First-principles data

cubic iridium (space group Fm-3m), freestanding (110) thin film (t = 1.09 nm), 8-atomic-layer slab, ordered H adsorption on the top side at a coverage of 9.5 × 10¹⁴ atoms/cm², conduction along [001] at 300 K / PBEsol on rescaled r²SCAN geometries (remark: not checked against measurements) / conductance per unit width in the ballistic limit (Fermi energy shifted by -0.2 eV) 14.1 G₀/nm / conductance per unit width in the ballistic limit (Fermi energy shifted by -0.1 eV) 16.1 G₀/nm / conductance per unit width in the ballistic limit (Fermi energy shifted by +0.1 eV) 13.2 G₀/nm / conductance per unit width in the ballistic limit (Fermi energy shifted by +0.2 eV) 15.0 G₀/nm